Simulation summary

3C-carborundum, Cr incorporated on the Si sublattice, 3C polytype, charge +1, spin 1/2, about D2d symmetry, nucleus: Si with 4 C at 1.88 to 1.90 Å, 3.1 Å from the atom with the most spin, mean of 8 alike by r2SCAN on HSE06 geometries (remark: the isotropic part lacks core polarization) → ²⁹Si Fermi contact term -28.4 MHz, anisotropic part b of the silicon-29 hyperfine interaction (where A∥ = a + 2b) -1.88 MHz